compound & space group & theory & 5d-projected electron count per W site in the occupied bands & tungsten 5d band centre (filled states only, Fermi level at zero) [eV] & 3d-projected electron count per Fe site in the occupied bands & iron 3d band centre (filled states only, Fermi level at zero) [eV] & 3p-projected electron count per Si site in the occupied bands & silicon 3p band centre (filled states only, Fermi level at zero) [eV] \\
\hline
WFe₁₄Si & No. 65 & r²SCAN & 5.1 & -3.50 & 6.8 & -2.45 & 3.3 & -4.64 \\